Crystal & Space group & Case & Method & Remark & Minimum F–F nearest-neighbor distance [Å] & Smallest separation between any fluorine atom and its nearest tungsten neighbour [Å] & Minimum W–W nearest-neighbor distance [Å] \\
\hline
W & #229 & randomly distributed substitutional F on W sites, 3.0 for every 100 atomic sites of the perfect crystal & PBEsol & many defects may have changed form on relaxing & 2.23 & 2.11 & 2.57 \\